DFT results

amorphous gallium zinc oxide with an atomic Ga:Zn ratio of 1:1, O atom (bonded to 2 Ga and 1 Zn at 1.85 to 1.91 Å), defect-free, quenched sample 4; r2SCAN (remark: such values missed their lab check; a learned potential made the glass); quadrupole coupling C_Q of ¹⁷O 5.45 MHz; field-gradient asymmetry η 0.74